Simulation summary

AgBiPCl (R3m), two-dimensional (2D) nanosheet, 1-layer slab; PET-MAD-S 1.6+D3(BJ) (machine-learned potential); cleavage energy: 0.84 J/m2
TaNbSe2Te2 (Cm), sheet, 2 layers; LDA (remark: doubtful); work function: 5.34 eV
CaZnF$_{4}$(010) slab (Cmmm), 14.1 Å thick film; vdW-DF-cx; ionization energy: 8.01 eV
CsCl-type ScAl(110) slab, 16.6 Å thick film; PBEsol; computed band gap: 0.00 eV
Cs4NaLiGa2Cl12 (R3m); PBE; volume: 29.1 Å³/atom
ordered PdGe$_{0.5}$Si$_{0.5}$(010) slab (Pmc2$_{1}$), 6.3 Å thick film; r2SCAN (remark: doubtful: it includes the strain energy of another functional's geometry); surface energy: 1.55 J/m2
full-Heusler VMn$_{2}$Al(110) slab, 8.1 Å thick film; PBE (remark: doubtful); density of states within about 0.2 eV of the Fermi level: 0.820 states/eV per atom; spin polarisation near the Fermi level: -32.91 %; largest spin moment on one atom: 2.720 μB
Co$_{3}$Pd$_{2}$(110) slab (I4/mmm), 7.4 Å thick film; PBE; net moment: 1.25 μB/atom